| Compound | Functional | Remark | Result |
|---|---|---|---|
| amorphous Ti62Si38 | r2SCAN | a learned potential made the glass | density 4.308 g/cm³; mean coordination 11.9; mean bond length 2.806 Å; formation energy -0.528 eV/atom |
| a-Mo74N14Co12 | r2SCAN | a learned potential made the glass | density 9.510 g/cm³; mean coordination 11.7; mean bond length 2.736 Å; formation energy 0.129 eV/atom |
| amorphous Ge27As20Te53 | r2SCAN+rVV10 | a learned potential made the glass | density 5.285 g/cm³; Young's modulus 22.1 GPa; mean coordination 2.76; mean bond length 2.620 Å; formation energy 0.0699 eV/atom |
| amorphous Sb19Te81 | r2SCAN+rVV10 | a learned potential made the glass | density 5.816 g/cm³; Young's modulus 20.3 GPa; mean coordination 2.47; mean bond length 2.884 Å; formation energy 0.0619 eV/atom |
| amorphous 73.4SnO2-22.8In2O3-3.8Al2O3 (mol%) | r2SCAN+rVV10 | a learned potential made the glass | density 6.535 g/cm³; Young's modulus 120 GPa; mean coordination of the cations 5.81; mean bond length 2.088 Å; formation energy -1.84 eV/atom |
| amorphous 30.8Al2O3-46.2HfO2-23.1Ta2O5 (mol%) | r2SCAN+rVV10 | a learned potential made the glass | density 6.999 g/cm³; Young's modulus 125 GPa; mean coordination of the cations 5.52; mean bond length 1.971 Å; formation energy -3.30 eV/atom |
| a-Hf0.8Al0.2O1.267N0.422 | r2SCAN+rVV10 | a learned potential made the glass | density 8.688 g/cm³; Young's modulus 158 GPa; mean coordination of the cations 5.72; mean bond length 2.073 Å; formation energy -3.09 eV/atom |
| amorphous Hf61Zr24Si15 oxide | r2SCAN+rVV10 | a learned potential made the glass | density 7.581 g/cm³; Young's modulus 139 GPa; mean coordination of the cations 6.07; mean bond length 2.064 Å; formation energy -3.59 eV/atom |
| amorphous 50.4In2O3-31.6SiO2-18ZnO (mol%) | r2SCAN+rVV10 | a learned potential made the glass | density 5.849 g/cm³; Young's modulus 95.1 GPa; mean coordination of the cations 5.14; mean bond length 2.052 Å; formation energy -2.05 eV/atom |
| a-Ni72N28 | r2SCAN | a learned potential made the glass | density 7.509 g/cm³; mean coordination 9.84; mean bond length 2.368 Å; formation energy 0.149 eV/atom |
| amorphous 68GeO2-32TiO2 (mol%) | r2SCAN+rVV10 | a learned potential made the glass | density 3.752 g/cm³; Young's modulus 59.0 GPa; mean coordination of the cations 4.36; mean bond length 1.789 Å; formation energy -2.20 eV/atom |
| amorphous 40La2O3-46.2SiO2-13.8Al2O3 (mol%) | r2SCAN+rVV10 | a learned potential made the glass | density 4.803 g/cm³; Young's modulus 78.5 GPa; mean coordination of the cations 5.70; mean bond length 2.236 Å; formation energy -3.47 eV/atom |
| a-HfO0.918N0.721 | r2SCAN+rVV10 | a learned potential made the glass | density 9.943 g/cm³; Young's modulus 167 GPa; mean coordination of the cations 5.91; mean bond length 2.132 Å; formation energy -2.80 eV/atom |
| amorphous 66.7SiO2-13.9P2O5-7.3La2O3-12.1CaO (mol%) | r2SCAN+rVV10 | a learned potential made the glass | density 2.946 g/cm³; Young's modulus 60.2 GPa; mean coordination of the cations 4.53; mean bond length 1.859 Å; formation energy -2.96 eV/atom |
| a-Ge43Te39Se18 | r2SCAN+rVV10 | a learned potential made the glass | density 5.230 g/cm³; Young's modulus 27.1 GPa; mean coordination 2.83; mean bond length 2.612 Å; formation energy -0.0140 eV/atom |
| Ni55Co34Au11 metallic glass | r2SCAN | a learned potential made the glass | density 10.55 g/cm³; mean coordination 12.1; mean bond length 2.526 Å; formation energy 0.140 eV/atom |
| amorphous 66.7Al2O3-33.3ZrO2 (mol%) | r2SCAN+rVV10 | a learned potential made the glass | density 3.781 g/cm³; Young's modulus 149 GPa; mean coordination of the cations 5.02; mean bond length 1.892 Å; formation energy -3.32 eV/atom |
| amorphous 83SiO2-17Na2O (mol%) | r2SCAN+rVV10 | a learned potential made the glass | density 2.311 g/cm³; Young's modulus 54.6 GPa; mean coordination of the cations 4.29; mean bond length 1.894 Å; formation energy -2.84 eV/atom |
| amorphous 58.2SiO2-27.7La2O3-14.2Al2O3 (mol%) | a learned potential | - | density 4.169 g/cm³; number density 69.05 atoms/nm³; mean coordination of the cations 5.299 |
| a-Ge25Ga16Se59 | r2SCAN+rVV10 | a learned potential made the glass | density 4.649 g/cm³; Young's modulus 28.2 GPa; mean coordination 2.96; mean bond length 2.440 Å; formation energy -0.340 eV/atom |
| a-Ge26Si19Se55 | r2SCAN+rVV10 | a learned potential made the glass | density 4.075 g/cm³; Young's modulus 23.7 GPa; mean coordination 2.89; mean bond length 2.414 Å; formation energy -0.239 eV/atom |
| amorphous 73.4HfO2-14.6La2O3-12Ta2O5 (mol%) | r2SCAN+rVV10 | a learned potential made the glass | density 8.441 g/cm³; Young's modulus 114 GPa; mean coordination of the cations 6.47; mean bond length 2.182 Å; formation energy -3.62 eV/atom |
| a-Sb54Ge15Se31 | r2SCAN+rVV10 | a learned potential made the glass | density 5.590 g/cm³; Young's modulus 29.9 GPa; mean coordination 2.94; mean bond length 2.712 Å; formation energy -0.0136 eV/atom |
| amorphous Fe46Co26B16Zr12 | r2SCAN | a learned potential made the glass | density 7.532 g/cm³; mean coordination 12.1; mean bond length 2.562 Å; formation energy -0.0439 eV/atom |